[r2SCAN+rVV10] bare tungsten(110), reaction Hf(NMe2)4 → C8H23HfN4* + H* (by C-H scission; Hf(NMe2)4 = tetrakis(dimethylamido)hafnium) at a full inhibitor layer of butyl(dimethylamino)dimethylsilane (bound by SiMe2(nBu)(NMe2) → SiC8H20N* + ½ H2; 2.0 per nm²), 1.48 nm² supercell (remark: not checked against measurements; an unconfirmed saddle; the inhibitors move aside, over an unknown barrier): transition-state energy relative to the separated reactants = 0.58 eV, activation energy Ea referenced to the adsorbed state = 1.50 eV, ETS(inhibited) − ETS(uninhibited), each at its best site = 4.20 eV
[r2SCAN+rVV10] amorphous SiO2 with 4.1 OH/nm², reaction [C2H3O2]* + Ru(tmm)(CO)3 → [C2H3O2]Ru(tmm)(CO)2* + CO (Ru(tmm)(CO)3 = tricarbonyl(trimethylenemethane)ruthenium) at a full inhibitor layer of acetic acid (bound by AcOH + OH* → C2H3O2* + H2O; 3.4 per nm²), less one molecule per cell,, 1.45 nm² supercell (remark: not checked against measurements; an unconfirmed saddle; one patch of a glass that a learned potential made; the slab has a lower form): transition-state energy relative to the separated reactants = 1.27 eV, activation energy Ea referenced to the adsorbed state = 1.92 eV
[r2SCAN+rVV10] NiSi(010) without adsorbates, in the Pnma convention that takes b as the shortest axis, reaction Ru(tmm)(CO)3 → Ru(tmm)(CO)2* + CO* (with further changes of bonds; Ru(tmm)(CO)3 = tricarbonyl(trimethylenemethane)ruthenium), 1.13 nm² supercell (remark: this method missed its lab check on barriers; the slab has a lower form): transition-state energy relative to the separated reactants = -1.48 eV
[r2SCAN+rVV10] bare copper(111), reaction RuO4 → RuO3* + O* at a full inhibitor layer of butylphosphonic acid (bound by BuPO3H2 → PC4H10O3* + ½ H2; 5.4 per nm²), less one molecule per cell,, 1.48 nm² supercell (remark: not checked against measurements; from a constrained structure, not a true saddle; the inhibitors move aside, over an unknown barrier; the reference layer relaxed to a lower form; the top may be a constrained point on the way into the layer): transition-state energy relative to the separated reactants = -0.42 eV, ETS(inhibited) − ETS(uninhibited), each at its best site = 2.39 eV
[ωB97M-V//r2SCAN+rVV10] β-Si3N4(0001) with 6.0 OH and 6.0 NH per nm², reaction O-H* + Hf(NO3)4 → O-Hf(NO3)3* + HNO3, 1.50 nm² cell (remark: r2SCAN+rVV10 missed its lab check on barriers; the slab has a lower form): transition-state energy relative to the separated reactants = -0.82 eV
[r2SCAN+rVV10] bare ruthenium(0001), reaction AlMe3 → C3H8Al* + H* (by C-H scission; AlMe3 = trimethylaluminium) at a full inhibitor layer of (dimethylamino)trimethylsilane (bound by SiMe3(NMe2) → SiC5H14N* + ½ H2; 1.9 per nm²), 1.57 nm² supercell (remark: not checked against measurements; from a constrained structure, not a true saddle; the inhibitors move aside, over an unknown barrier; the top may be a constrained point on the way into the layer): transition-state energy relative to the separated reactants = -0.13 eV, ETS(inhibited) − ETS(uninhibited), each at its best site = 1.59 eV
[r2SCAN+rVV10] bare molybdenum(110), reaction [C5H4N]* + Ru(EtCp)2 → EtCp* + [C5H4N]Ru(EtCp)* (Ru(EtCp)2 = bis(ethylcyclopentadienyl)ruthenium) at a full inhibitor layer of pyridine (bound by pyridine → C5H4N* + ½ H2; 4.6 per nm²), 1.54 nm² supercell (remark: not checked against measurements; from a constrained structure, not a true saddle): transition-state energy relative to the separated reactants = 5.54 eV, activation energy Ea referenced to the adsorbed state = 6.32 eV
[r2SCAN on r2SCAN+rVV10 geometries] amorphous organosilicate dielectric (SiCOH) averaging 0.67 methyl groups per silicon atom (simulated as Si27C18O45H54), reaction Si-CH3 + H2O → Si-OH + CH4 of one molecule with one Si-CH3 bond, attack on Si bonded to 3 O and 1 C, cleaving one typical 1.84 Å bond to C that carries 3 H and 1 Si, at 110°, 111° and 111° to that bond (remark: barely checked against measurements; the glass is a bond-switching model; probably about 0.2 eV too low, to judge by coupled cluster on molecules): E(TS) − E(free molecule) − E(empty glass) = 1.87 eV, energy barrier relative to the most stable pre-reaction complex at the bond = 2.14 eV
[r2SCAN on r2SCAN+rVV10 geometries] Si28B6P4O75 model of BPSG with three B and two P for every 14 Si, reaction P-O + H2 → P-H + H-O of one molecule with one P-O bond, local environment of one typical 1.56 Å bond: 4 O around the attacked P, 1 P and 1 Si around the departing O, with a 147° bond angle at the latter (remark: barely checked against measurements; the glass is a bond-switching model; probably about 0.2 eV too low, to judge by coupled cluster on molecules; the highest of 2 saddles; the H passes by way of another atom; a higher saddle may lie on the way): E(TS) − E(free molecule) − E(empty glass) = 2.28 eV, energy barrier relative to the most stable pre-reaction complex at the bond = 2.31 eV
[optB88-vdW//r2SCAN+rVV10] amorphous Al2O3 with 7.2 OH/nm², reaction O-H* + MoOCl4 → O-MoOCl3* + HCl at a full inhibitor layer of aniline (bound by aniline + OH* → C6H6N* + H2O; 4.5 per nm²), less one molecule per cell,, 1.11 nm² supercell (remark: not checked against measurements; from a constrained structure, not a true saddle; one patch of a glass that a learned potential made; the slab has a lower form; the true top may be higher): transition-state energy relative to the separated reactants = 0.58 eV, activation energy Ea referenced to the adsorbed state = 1.86 eV, ETS(inhibited) − ETS(uninhibited), each at its best site = 1.78 eV
[r2SCAN+rVV10] amorphous La2Si2O7, reaction Si-O + H2O → Si-OH + H-O of one molecule with one Si-O bond, lowest found in a search over such bonds (remark: barely checked against measurements; a learned potential made the glass; probably about 0.2 eV too low, to judge by coupled cluster on molecules; the search is unsure in glasses with a metal; the attacked bond doesn't fully break): E(TS) − E(free molecule) − E(empty glass) = 0.00 eV
[rev-vdW-DF2//r2SCAN+rVV10] amorphous Ta2O5 with 4.7 OH/nm², reaction O-H* + HfCl4 → O-HfCl3* + HCl at a full inhibitor layer of aniline (bound by aniline + OH* → C6H6N* + H2O; 3.9 per nm²), less one molecule per cell,, 1.27 nm² supercell (remark: not checked against measurements; one patch of a glass that a learned potential made; the slab has a lower form): transition-state energy relative to the separated reactants = -0.05 eV, activation energy Ea referenced to the adsorbed state = 0.80 eV, ETS(inhibited) − ETS(uninhibited), each at its best site = 1.08 eV, reaction energy with the products still adsorbed, referenced to the separated reactants = -0.46 eV, ΔE, separated reactants → separated products = -0.34 eV
[r2SCAN+rVV10] amorphous GeSe2, reaction Se-Se + HF → Se-F + H-Se of one molecule with one Se-Se bond, at one 2.31 Å bond picked as typical, with the attacked Se bonded to 1 Se and 1 Ge, and the leaving Se to 1 Se and 1 Ge at an angle of 100° to the bond (remark: barely checked against measurements; a learned potential made the glass; probably about 0.2 eV too low, to judge by coupled cluster on molecules; the attacked bond doesn't fully break): E(TS) − E(free molecule) − E(empty glass) = 1.78 eV, energy barrier relative to the most stable pre-reaction complex at the bond = 2.19 eV
[r2SCAN on r2SCAN+rVV10 geometries] amorphous GeO2, reaction Ge-O + H2O → Ge-OH + H-O of one molecule with one Ge-O bond, at one 1.77 Å bond picked for a low transition state and for a low product, with the attacked Ge bonded to 4 O, and the leaving O to 2 Ge at an angle of 114° to the bond (remark: barely checked against measurements; a learned potential made the glass; probably about 0.2 eV too low, to judge by coupled cluster on molecules): E(TS) − E(free molecule) − E(empty glass) = 0.11 eV, energy barrier relative to the most stable pre-reaction complex at the bond = 0.54 eV
[rev-vdW-DF2 on r2SCAN+rVV10 geometries] hydrogenated amorphous silicon carbonitride (SiCN:H) with 39% H (modelled as Si36N22C28H54), reaction Si-C + HCl → Si-Cl + H-C of one molecule with one Si-C bond, at one 1.85 Å bond picked as typical, with the attacked Si bonded to 1 H, 1 N and 2 C, and the leaving C to 1 H and 3 Si at angles of 106°, 110° and 116° to the bond (remark: barely checked against measurements; the glass is a bond-switching model; probably about 0.2 eV too low, to judge by coupled cluster on molecules; the highest of 2 saddles): E(TS) − E(free molecule) − E(empty glass) = 1.99 eV, energy barrier relative to the most stable pre-reaction complex at the bond = 2.16 eV
[rev-vdW-DF2//r2SCAN+rVV10] clean TiN(100), reaction [C6H6N]* + Hf(NMe2)4 → NMe2* + [C6H6N]Hf(NMe2)3 (Hf(NMe2)4 = tetrakis(dimethylamido)hafnium) at a full inhibitor layer of aniline (bound by aniline → C6H6N* + ½ H2; 4.5 per nm²), 1.78 nm² supercell (remark: not checked against measurements; from a constrained structure, not a true saddle): transition-state energy relative to the separated reactants = 3.95 eV